DFT results

HSE06 on r2SCAN geometries run on low-density non-crystalline InGaZnO4 (mass density 5.53 g/cm³), O atom (bonded to 3 In and 1 Zn; 3.64 Å from the defect) at an O vacancy holding one H (charge +1; as H on metal; the missing O was bonded to 3 In and 1 Zn; nearest metals In at 1.8 Å, In at 2.5 Å, In at 2.8 Å, In at 2.9 Å and Zn at 3.0 Å) (remark: such values missed their lab check; a learned potential made the glass) finished: ¹⁷O C_Q = 2.59 MHz